DFT results

Formula & Space group & Case & Functional & Result & lab value \\
\hline
Sn7Ge3Si2 & P3m1 & - & DFT-r2SCAN & lattice constant a 4.358 Å; lattice constant c 21.43 Å; density 5.205 g/cm³; mean distance to the nearest neighbour 2.602 Å; mean distance from Si to its 4 nearest neighbours 2.558 Å & - \\
epsilon-Ti2N & P42/mnm & +1.5% uniaxial strain along [110] & DFT-r2SCAN & lattice constant a 4.965 Å; lattice constant c 3.015 Å; density 4.904 g/cm³; mean distance to the nearest neighbour 2.071 Å; shortest distance from Ti to its first shell of neighbours 2.064 Å; longest distance from Ti to its first shell of neighbours 2.104 Å & unstrained Ti2N (P42/mnm): density 4.91 g/cm³ (X-ray density); unstrained Ti2N (ε, tetragonal, P42/mnm): a = 4.94, c = 3.03 Å \\